According to mBEEF, TlInSn2Bi2 (space group Pm) (2 + 2 superlattice) has an atomic volume of 28.7 Å³ per atom.